Simulation summary

Si0.5Ge0.5(100)-(2×1) bearing one H on each dimer atom, following adsorption of 3.3 HCl per square nanometre, 1.23 nm² slab cell by r2SCAN+rVV10 (remark: a rebuilt layer, which a real surface needn't reach; from a provisional projection; one random arrangement of the alloy) -> bond-averaged Cl-Si ICOHP for added Cl atoms with Si coordination number 1 -7.28 eV, mean Cl-Si bond order (ICOBI) for added Cl bonded to 1 Si 0.89